α-Al$_{2}$O$_{3}$ (0001) (hydroxylated, bridging OH: 15.3 nm⁻²), C atom (bonded to 3 H and C; one of 6 alike) of intact adsorbed Al(iBu)3, adsorption density 0.73 nm⁻² by PBEsol ΔSCF on r2SCAN+rVV10 geometries (remark: its lab check passed, but had no case like this) → C 1s core-level binding energy (CLBE, from the surface's pre-adsorption vacuum level, aligned to one measured peak) 288.66 eV
pristine (001) facet of m-HfO$_{2}$, C atom (bonded to 2 O, and to O and Hf of the surface) of intact adsorbed CO2, adsorption density 0.95 nm⁻² by PBEsol ΔSCF on r2SCAN+rVV10 geometries (remark: its lab check passed, but had no case like this; the surface is metastable, as it has a lower form; less sure, as electrons probably drifted into a level that the hole pulls down) → C 1s core-level binding energy (CLBE, from the surface's pre-adsorption vacuum level, aligned to one measured peak) 295.59 eV